Calculated properties

1. tetragonal SrPdAl3 in I4mm, [001], [110] shear strain component = +3.38%: r²SCAN DOS within ~0.2 eV of EF 0.415 states/eV per atom, E_strain 3.100 meV per atom, shearing stress (τ) 1.449 GPa
2. orthorhombic TiMo2 in Cmmm: AM05 DOS within ~0.2 eV of EF 1.103 states/eV per atom
3. Nb6GaBi in Pm-3: PBEsol+SOC DOS within ~0.2 eV of EF 1.378 states/eV per atom
4. WMn2Si in Fm-3m: r2SCAN+rVV10 DOS within ~0.2 eV of EF 0.330 states/eV per atom, average band velocity magnitude at EF 2.164 10⁵ m/s
5. monoclinic AgAl2O3I in Cm: WC DOS within ~0.2 eV of EF 0.076 states/eV per atom
6. NbNi5 in Cmmm: HSE DOS within ~0.2 eV of EF 0.464 states/eV per atom
7. cubic Sc3Sb in Pm-3n: r²SCAN DOS within ~0.2 eV of EF 1.112 states/eV per atom
8. orthorhombic TaPt2 in Immm, [100], [010] shear strain component = +3.6%: TM DOS within ~0.2 eV of EF 0.513 states/eV per atom, average band velocity magnitude at EF 6.144 10⁵ m/s, E_strain 10.69 meV per atom, shearing stress (τ) 6.098 GPa